Simulation summary

trigonal F2O6P2Zr in P-3m1, #164; M06; calculated E_gap: 6.9 eV
Tl2PtBr5Cl in I4mm; r²SCAN (remark: without LO-TO splitting); ω_max(Γ): 311 cm-1
PbHfSe3 in P-1; r²SCAN; formation energy: -1.1 eV/atom
ScRhNiCd in F-43m; r²SCAN; formation energy: -0.5 eV/atom